## ordered Sn3P0.5As1.5 [R-3m]
r²SCAN results
mean atomic volume: 30.1 Å³/atom

## VNiOF5 [P32]
PBE+U results
maximum local spin moment: 1.840 μ_B